First-principles data

HSE12 predicts that CoRhMnSi (F4̄3m) (-3% (001) biaxial strain) has a calculated electronic band gap of 0.00 eV.